Simulation summary

PBE gives TiTa2V5C4 in P3m1 (-4.5% biaxial strain in the (0001) plane) an average DOS within approximately ±0.4 eV of the Fermi level of 0.565 states/eV per atom, an E_strained − E_unstrained of 82.71 meV/atom and an average in-plane stress (σxx + σyy)/2 (tensile > 0) of -26.62 GPa.

PBE predicts that Sr2HfRuO6 in P4/mcc has an average DOS within approximately ±0.4 eV of the Fermi level of 0.273 states/eV per atom, a DOS spin polarization near EF of -52.03 % and a maximum local spin moment of 1.397 μB.

r2SCAN predicts that WMo2N3 in P-3m1 has an average DOS within approximately ±0.4 eV of the Fermi level of 0.455 states/eV per atom.

PBE predicts that Ta6AsP5 in P-62m has an average DOS within approximately ±0.4 eV of the Fermi level of 0.336 states/eV per atom.